First-principles data

With HSE06 ΔSCF on r²SCAN+rVV10 geometries, we obtain for a Si atom (in C6H16NSi; bonded to 2 H and N, and to F of the surface) of reacted SiH3(NiPr2) (split into C6H16FNSi (with F from the slab, with no bond to the surface) and H (on Si)) on Si(100)-(2×1), with one F on each dimer atom (coverage 0.85 per nm²) (remark: its lab check passed, but had no case like this; other products may be lower) a Si 2p3/2 binding energy (referenced to the vacuum level of the adsorbate-free surface, calibrated to one measured line) of 107.18 eV and a Si 2p3/2 chemical shift referenced to the substrate's own Si 2p3/2 line of 1.46 eV.
With r²SCAN ΔSCF on r²SCAN+rVV10 geometries, we obtain for a Si atom (bonded to 3 H and N; Si-N 1.70 Å) of intact adsorbed trisilylamine on F-terminated m-HfO2(-111) (18.3 F nm⁻²) (adsorbate coverage of 0.76 per nm²) (remark: its lab check passed, but had no case like this; the surface is metastable, as it has a lower form; a bond of the surface opens) a Si 2p3/2 binding energy (referenced to the vacuum level of the adsorbate-free surface, calibrated to one measured line) of 107.23 eV.
With HSE06 ΔSCF on r²SCAN+rVV10 geometries, we obtain for a surface Si atom (bonded to O, Si and Ge, and to O of the adsorbate; 1.4 Å below the adsorbate-free surface's top heavy atom) beside reacted hexafluoroacetylacetone (enol) (inserted into a surface Ge-Si bond) on Si0.5Ge0.5(100) surface with OH bound to the Si atom and H to the Ge atom of each dimer, on alternating sides of the row (adsorbate coverage of 0.82 per nm²) (remark: its lab check passed, but had no case like this; one random arrangement of the alloy; other products may be lower) a Si 2p3/2 binding energy (referenced to the vacuum level of the adsorbate-free surface, calibrated to one measured line) of 105.50 eV and a Si 2p3/2 chemical shift referenced to the substrate's own Si 2p3/2 line of 1.77 eV.
Calculations on a surface Si atom (bonded to 3 O, and to N of the adsorbate; 1.8 Å below the adsorbate-free surface's top heavy atom) beside reacted ZrCp(NMe2)3 (split into C9H17FN2Zr (with F from the slab, with no bond to the surface) and C2H6N (on Si)) on (101) face of alpha-cristobalite (SiO2) bearing 4.9 fluorine atoms per square nanometer (adsorbate coverage of 0.61 per nm²) with PBEsol ΔSCF on r²SCAN+rVV10 geometries (remark: its lab check passed, but had no case like this; other products may be lower) yield a Si 2p3/2 binding energy (referenced to the vacuum level of the adsorbate-free surface, calibrated to one measured line) of 108.54 eV and a Si 2p3/2 chemical shift referenced to the substrate's own Si 2p3/2 line of -0.96 eV.
Calculations on a surface Si atom (bonded to 3 N, and to Cl of the adsorbate; 0.2 Å above the adsorbate-free surface's top heavy atom) beside intact adsorbed SiCl4 on pristine β-Si3N4(10-10) (adsorbate coverage of 0.76 per nm²) with PBEsol ΔSCF on r²SCAN+rVV10 geometries (remark: its lab check passed, but had no case like this; at best metastable, as a reacted form is lower) yield a Si 2p3/2 binding energy (referenced to the vacuum level of the adsorbate-free surface, calibrated to one measured line) of 108.12 eV and a Si 2p3/2 chemical shift referenced to the substrate's own Si 2p3/2 line of 0.85 eV.
With RPBE ΔSCF on r²SCAN+rVV10 geometries, we obtain for a surface Si atom (bonded to 4 Co and Si, and to Ti of the adsorbate; 1.5 Å below the adsorbate-free surface's top heavy atom) beside reacted TiBr4 (split into Br3Ti (on Co and Si) and Br (on Co and Si)) on clean Si-Co-Si trilayer-terminated CoSi2(111) (adsorbate coverage of 0.91 per nm²) (remark: its lab check passed, but had no case like this; other products may be lower) a binding energy of the Si 2p3/2 photoemission line (zero at the Fermi level, calibrated using one measured line) of 99.62 eV and a Si 2p3/2 chemical shift referenced to the substrate's own Si 2p3/2 line of 0.12 eV.
With r²SCAN ΔSCF on r²SCAN+rVV10 geometries, we obtain for a Si atom (bonded to 2 F, and to O of the surface) of intact adsorbed SiF2 on clean α-Al2O3(0001) (adsorbate coverage of 0.73 per nm²) (remark: its lab check passed, but had no case like this; partly dissociated, with a bond stretched by over 18%; at best metastable, as a reacted form is lower) a Si 2p3/2 binding energy (referenced to the vacuum level of the adsorbate-free surface, calibrated to one measured line) of 107.44 eV.
With PBEsol ΔSCF on r²SCAN+rVV10 geometries, we obtain for a Si atom (bonded to 2 H and 2 N, and to 2 Ni of the surface) of intact adsorbed SiH2(NEt2)2 on bare NiSi(010), in the setting Pnma, whose b is the shortest axis (coverage 0.44 per nm²) (remark: its lab check passed, but had no case like this; the thin slab distorts; the surface is metastable, as it has a lower form) a binding energy of the Si 2p3/2 photoemission line (zero at the Fermi level, calibrated using one measured line) of 101.03 eV and a Si 2p3/2 chemical shift referenced to the substrate's own Si 2p3/2 line of 1.27 eV.